crystal, space group, case, functional, one-dimensional root-mean-square displacement of tin at 0 K from r2SCAN+U [Å], one-dimensional root-mean-square displacement of tin at 298 K from r2SCAN+U [Å]
NiSn(BO3)2, "R-3, #148", element: Sn, "harmonic phonons (r²SCAN+U, with PBEsol+U's Born charges)", 0.0296, 0.055